Computed values

| formula | space group | system | theory | remark | result |
|---|---|---|---|---|---|
| the fcc Cu(111) / L12 Ni3Si(111) junction | - | listed from the bottom up, matched at 4:1 surface cells, strained by up to 1.6%, close-packed rows parallel | LAK + Landauer transport | the same calculation in r2SCAN missed its lab check on sharp joins of pure metals; an idealized interface | area-normalized resistance 6.62 fΩ m²; mean electron reflection probability for incidence from the lower Cu 89.5 %; mean electron reflection probability, upper Ni3Si side 66.3 %; conductance per area from the Landauer formula 0.1176 ×10¹⁵ S/m² |
| m-HfO2 | - | Nb at the Hf position adjacent to a vacant O site, charge -1, spin 1, on the O site with 4 Hf at a mean 2.20 Å, about C1 symmetry, nucleus: O with 3 Hf at 2.04 to 2.13 Å, 3.52 Å from the atom with the most spin | HSE06 | - | ¹⁷O A-tensor eigenvalue of smallest magnitude -1.86 MHz; principal component of A(¹⁷O) with the second-largest magnitude -1.97 MHz; ¹⁷O HFC principal value Aii (greatest in magnitude) -6.21 MHz; A_iso^core(¹⁷O) 1.05 MHz |
| glassy ZnSnO3 | - | reaction Zn-O + NH3 → Zn-NH2 + H-O of one molecule with one Zn-O bond, for one 2.09 Å bond chosen as representative, with 4 O around the Zn under attack and 2 Sn plus 1 Zn around the leaving O, at 95° and 140° to the bond | PBE0-D3(BJ) on r2SCAN+rVV10 geometries | the same calculation in r2SCAN+rVV10 missed its lab check on reaction energies; a learned potential made the glass; other bonds change too; the search is unsure in glasses with a metal | overall reaction energy from the free gas molecule and guest-free glass to the product (negative if downhill) 1.03 eV |
| HfZrO4 | Pc | Al on Hf's site next to interstitial H, polar orthorhombic phase, Hf and Zr in alternate (001) planes, charge -1, spin 1/2, about C1 symmetry, nucleus: Zr with 7 O at 2.07 to 2.25 Å, 3.54 Å from the atom with the most spin | DD-PBE0 on HSE06 geometries | hardly checked against measurements for such a metal; this charge is never the stable one; the orbital term is left out, and may be large; the isotropic part lacks core polarization | ⁹¹Zr dipolar hyperfine term T (A∥ = a_iso + 2T) 1.32 MHz |
| Ge | - | substitutional Nb atom, charge 0, spin moment 1 μB, Nb off-site after relaxation, vacancy–interstitial-like geometry | HSE06 (partly with r2SCAN force constants) + T-matrix and Boltzmann transport | the same calculation in r2SCAN missed its lab check; leaves out scattering by the defect's spin or reorientation; rough, as it's largely extrapolated to long waves; rough, as its electronic state depends on the k-points | lattice thermal conductivity κL (300 K, 1e21 defects/cm³) 11.6 W/(m·K) |
| amorphous mixed oxide of indium, gallium and zinc in the atomic proportions 2:2:1 | - | O atom (neighbours Ga at 1.81 Å (which has 4 O), Zn at 2.00 Å (5 O), In at 2.15 Å (6 O), In at 2.51 Å (6 O)), pristine structure from quench run 8, 1 eV line broadening, absolute energy scale set by the measured peak of ZnO | r2SCAN with half a core hole | such values missed their lab check; a learned potential made the glass | rising-edge energy at 0.25 Mb in the O K-edge absorption spectrum 531.97 eV; center of gravity of the O K-edge absorption from 528 to 548 eV 539.07 eV; photon energy of the 1st of 3 absorption maxima at the oxygen K edge 534.4 eV; O K-edge XAS peak position (peak 2 of 3) 538.3 eV; O K-edge XAS peak energy E_peak (3rd of 3) 541.9 eV |
| interstitial oxygen near the SiO2-on-Si0.75Ge0.25(001) interface, Si0.75Ge0.25 strained to Si | - | 0.8 Å into the Si0.75Ge0.25 from interface 2, bonded to 2 Si at charge 0, bonded to 2 Si at charge -2, Fermi level at the VBM of Si0.75Ge0.25, against O2 molecules | r2SCAN | one site in one model; not checked against measurements | formation energy of the 0 charge state -4.24 eV |
| non-crystalline SiO2 carrying 4.1 OH per nm² of surface | - | C atom (in C11H24N3Zr; bonded to 3 H and N; C-N 1.47 Å; one of 4 alike) of reacted ZrCp(NMe2)3 (turned into C11H24N3Zr (with H from the slab, on O)), coverage = 0.69/nm2 | HSE06 ΔSCF on r2SCAN+rVV10 geometries | not checked against measurements; one small patch, and a learned potential made the glass; the surface is metastable, as it has a lower form; other products may be lower | C 1s XPS peak shift on the binding-energy scale, referenced to the C site bonded to 3 H and N in the gas-phase ZrCp(NMe2)3 precursor -0.01 eV |
| reaction Ni(Me-amd)2* → Ni(Me-amd)* + Me-amd* on Ni/Si-terminated NiSi(111) precovered with 5.2 Cl per nm² | - | 1.54 nm² cell, Me-amd: N,N'-dimethylacetamidinate | r2SCAN+rVV10//rev-vdW-DF2 | the same calculation in rev-vdW-DF2 missed its lab check on clean surfaces' barriers; the saddle has no imaginary mode on a rigid slab; the surface itself rearranges; the layer rearranges into a higher form than its reference, and a lower one may exist; the search may have missed a lower arrangement of the layer | transition-state energy referenced to the vapour-phase reactant -4.12 eV; change in apparent activation energy relative to the clean surface, both measured from the gas phase 0.97 eV |
| Si | - | interstitial F adjacent to interstitial O, total spin moment of 0 μB in the +1 charge state and 1 μB in the 0 charge state | HSE06 | one charge is never the lowest (negative U) | generalized coordinate change ΔQ, charge states +1/0 2.87 amu^½ Å; largest atom displacement on changing charge state, +1/0 0.44 Å |
| SiH3Cl adsorbed on Ni-terminated δ-Ni2Si(100) (axes b < a < c) precovered with 22.9 Ni per nm² | - | cell cross-section 1.05 nm^2 | rev-vdW-DF2 | an adsorbed state may be short-lived; it may split as it lands | net charge of the adsorbed species by Bader analysis 0.04 e; adsorption-induced work function change 0.44 eV; upper end of the adsorbate's harmonic vibrational spectrum 2119 cm^-1 |
| (01-12) surface of InF3 | - | ligand transfer F* + HBr → Br* + HF, which hands Br to a top In atom (originally bonded to 6 F), 1.17 nm^2 surface supercell | r2SCAN+rVV10 | - | ΔE_ZPE for the barrier measured from the adsorbed state -0.02 eV; difference in zero-point vibrational energy between the transition state and the separated reactants 0.02 eV; ZPE correction to the adsorption energy before reaction 0.05 eV; difference in zero-point vibrational energy between the separated products and the separated reactants 0.05 eV |
| reaction Ru(chd)(CO)3* → Ru(chd)(CO)2* + CO* on Al-terminated RuAl(100) precovered with 14.9 Al per nm² | - | 1.61 nm² cell, chd: 1,3-cyclohexadiene | rev-vdW-DF2 | this method missed its lab check on clean surfaces' barriers; the saddle has no imaginary mode on a rigid slab; the layer is metastable | transition-state energy referenced to the vapour-phase reactant -0.97 eV |
| monoclinic HfO2, space group P21/c, with Ba on 3.12% and W on 3.12% of cation sites | - | zero external stress, random alloy modelled by one Hf30BaWO64 SQS | r2SCAN+rVV10 | not checked against measurements | isotropic aggregate bulk modulus, (KV + KR)/2 168 GPa; VRH shear modulus 98 GPa |
| reaction SiH4* → SiH3* + H* on Si-terminated PtSi(011) (axes b < a < c) precovered with 17.7 Pt per nm² | - | cell cross-section 1.58 nm^2 | r2SCAN+rVV10//rev-vdW-DF2 | the same calculation in rev-vdW-DF2 missed its lab check on clean surfaces' barriers; the saddle has no imaginary mode on a rigid slab; it binds differently on the clean surface | change in apparent activation energy relative to the clean surface, both measured from the gas phase -0.36 eV |
| 4H-CSi | - | Mo at the Si position, 4H polytype, charge +1, spin 1/2, on the quasi-cubic site of Si, about Cs symmetry, nucleus: C with 3 Si at 1.88 to 1.91 Å and 1 Mo at 1.98 Å, 1.98 Å from the atom with the most spin, mean of 2 alike | r2SCAN on HSE06 geometries | in a test radical the isotropic part was over 25% off the all-electron value | ¹³C isotropic hyperfine parameter a_iso -9.75 MHz; axial component b of the carbon-13 hyperfine tensor (A∥ = a + 2b) 1.97 MHz |
| rhombohedral BaO3Ti | R3m, no. 160 | Er at the Ba position | r2SCAN | - | net atomic charge of Er from Bader analysis, defect charge state +1 2.23 e |
| amorphous indium-gallium oxide (1:2 In:Ga) | - | O atom (bonded to 2 In and 1 Ga; 2.77 Å from the defect) at an O vacancy (charge 0; the missing O was bonded to 2 Ga; nearest metals Ga at 1.6 Å, Ga at 1.7 Å, Ga at 2.6 Å, In at 3.3 Å and In at 3.5 Å) | r2SCAN | such values missed their lab check; a learned potential made the glass | NQCC C_Q for ¹⁷O 5.14 MHz; η (EFG) 0.47 |
| amorphous mixed oxide of indium, gallium and zinc in the atomic proportions 4:1:1 | - | O atom (bonded to 2 In and 1 Zn; 2.88 Å from the defect) at an O vacancy holding one H (charge -1; as H on metal; the missing O was bonded to 4 In; nearest metals In at 1.8 Å, In at 2.1 Å, In at 2.5 Å, In at 2.5 Å and Ga at 3.4 Å) | LAK on r2SCAN geometries | such values missed their lab check; a learned potential made the glass; it may ionize in a larger cell; metals trap two of the electrons, and in HSE06 such forms are almost never as stable as charge +1 | NQCC C_Q for ¹⁷O 4.25 MHz |
| GaN | - | Sc at the Ga position adjacent to a vacant Ga site, most stable geometry for each charge state | HSE06 | not checked against measurements | ε(−/2−) − Ev 1.84 eV; rate of change with pressure of ET − EV for the (-1/-2) level 3 meV/GPa; pressure coefficient of the (-1/-2) transition level relative to the conduction band, as depth below the CBM 35 meV/GPa |
| In-doped Mo(111) (one substitutional dopant, site 0.7 Å below the surface) | - | - | BEEF-vdW on rescaled rev-vdW-DF2 geometries | the same calculation in rev-vdW-DF2 missed its lab check on pure metals | energy change on replacing one molybdenum atom with indium drawn from gaseous InH3 less 3/2 H2, the removed atom going to solid molybdenum -2.05 eV; seg. energy (ref. like site at depth 5.2 Å, negative favors this site) -1.55 eV |
| pristine β-Si3N4(0001) | - | W atom (bonded to 4 N, and to 3 N of the surface) of intact adsorbed W(NtBu)2(NMe2)2, coverage = 0.67/nm2 | r2SCAN on r2SCAN+rVV10 geometries | the surface is metastable, as it has a lower form; partly dissociated, with a bond stretched by over 18% | Bader atomic charge q(W) in the electronic ground state 2.47 e |
| transition state of the gas-phase protolysis Pt(CH3)2CpCl + HCl → Pt(CH3)CpCl2 + CH4 | - | singlet PES, step 2/2 | ωB97X-D3(BJ) | - | r_H–C (bond formed during the reaction) 1.12 Å; Mayer bond order (MBO) of the H–C bond created during the reaction 0.81 |
| substitutional magnesium (Mg_Ga) with additional hydrogen near the a-HfO2/a-InGa3Zn2O8 heterointerface | - | in the amorphous InGa3Zn2O8, 2.9 Å away from interface 1 | TASK | one site in one model; a metastable level in HSE06; involves a charge at which the stack's own anions bond to each other; its depth differs with its charge; the same calculation in HSE06 missed its lab check | (+2/+1) charge transition level above the a-InGa3Zn2O8 VBM 0.01 eV |
| amorphous gallium-zinc oxide (5:1 Ga:Zn) | - | Ga atom (with a share of the trapped electrons; neighbours O at 1.85, 1.87 and 1.89 Å; nearest metal Ga at 2.39 Å; 3.36 Å from the defect) at interstitial H (charge -1; as a hydroxyl; nearest metals Ga at 2.3 Å, Ga at 2.5 Å, Ga at 2.6 Å, Zn at 2.7 Å and Ga at 2.9 Å) | LAK ΔSCF on r2SCAN geometries | not checked against measurements; a learned potential made the glass; metals trap two of the electrons; without the cell's charged background, about 0.2 eV higher per unit of positive charge | Ga 2p binding energy relative to the average for gallium in the defect-free film -0.45 eV |
| Si2W | I4/mmm, no. 139 | Zr at the W position | PBEsol on r2SCAN geometries | not checked against measurements; may not be converged with the cell's size | Zr impurity formation energy, referenced to bulk Zr and bulk W 0.32 eV |
| diffusion of C along the coincidence interface between Cu(111) and Ti-terminated TiN(111) | - | 4:3 heterointerface supercell, azimuthal angle 30°, misfit strain of -2.4% and -2.4% accommodated in TiN | PBEsol | the same calculation in r2SCAN missed its lab check; an idealized interface | [-101] diffusion activation energy, migration plus any defect formation 0.88 eV; [1-21] diffusion activation energy, migration plus any defect formation 0.88 eV; activation energy difference relative to bulk diffusion, along the easiest direction -0.32 eV; lowest grain-boundary diffusion activation energy relative to bulk, including the segregation energy -2.51 eV |
| the aqueous cleavage of the Si-H bond of Si(SiH3)2(OH)-H (a cluster model of silicon) by OH⁻ | - | 3 further explicit waters, etchant at 1 mol/L, associative path | ωB97M-V/SMD//B3LYP-D4 | this method missed its lab check | electronic energy ΔE of the first intermediate (an adduct) with the separated reactants as zero -62.5 kJ/mol; electronic energy ΔE of intermediate 2 (after bond scission, with a new group bound to the centre) referenced to the free reactants -34.5 kJ/mol; electronic energy of the third saddle point (H transfer) relative to the separated-reactant limit -29.7 kJ/mol |
| ordered GeSe0.75S0.25 | P-1, no. 2 | Sn at the Ge position, ordered alloy, Wyckoff position 2i with 1 S and 2 Se neighbors at an average distance of 2.53 Å | DD-RSH-CAM | - | only stable charge state 0.00 e |
| P substituting for Rh at the coincidence interface of RhAl(110) with O-terminated α-quartz SiO2(0001) | - | one solute atom per 1.25 nm², matched at 10:6 surface cells, rotated by 0°, SiO2 strained by 0.9% and -1.1% | r2SCAN | not checked against measurements; an idealized interface, with no sites tried inside the SiO2; the partner has distorted; a lower, rearranged form isn't counted; the conductor would break within itself first; the fracture surfaces are metastable; the bare oxygen-rich face may have a lower form | ΔEFS of a substitutional solute, bulk RhAl site to RhAl fracture surface (negative if bound) -4.56 eV |
| NiAl(100) slab with one Pd atom substituted at the Ni site 4.3 Å below its Al-terminated surface | - | - | rev-vdW-DF2 | this method missed its lab check on pure metals; the clean slab may be magnetic | ΔE for host + Pd(s) → host with Pd replacing one Ni + Ni(s, ferromagnetic) -0.21 eV |
| Zr-doped Rh(110) (one substitutional dopant, site 4.0 Å below the surface) | - | - | BEEF-vdW on rescaled rev-vdW-DF2 geometries | the same calculation in rev-vdW-DF2 missed its lab check on pure metals | ΔE_sub (Zr from Zr(s), Rh to Rh(s)) -2.41 eV; seg. energy (ref. like site at depth 5.2 Å, negative favors this site) -0.13 eV |